Simulation summary

With RPBE ΔSCF on r2SCAN+rVV10 geometries, we obtain for a surface W atom (bonded to 10 W, and to I of the adsorbate; level with the adsorbate-free surface's top heavy atom; one of 3 alike) beside reacted EtI (split into C2H5 (on W) and I (on W)) on clean W(110) (adsorption density 0.88 nm⁻²) (remark: its lab check passed, but had no case like this; other products may be lower) a W 4f7/2 core-level binding energy (CLBE, Fermi-level reference, aligned to one measured peak) of 31.18 eV and a binding energy offset of the tungsten 4f7/2 photoemission peak from the substrate's own peak of -0.21 eV.